DFT results

Compound; Space group; Functional; Magnetization M [μB/atom]
Ag₃SnGe₄P₆; No. 121; r2SCAN; 0.00
AgGaSi₃H₂Br₂Cl; No. 2; r2SCAN; 0.00
Al2Se3; Cc; r2SCAN; 0.00
PdPtTl₂; No. 63; r2SCAN; 0.00